Computed values

[DFT (r2SCAN)] RuCoPbO6 (space group P312, no. 149), (11-20) face, slab thickness = 7.6 Å (remark: doubtful): surface energy = 0.82 J/m²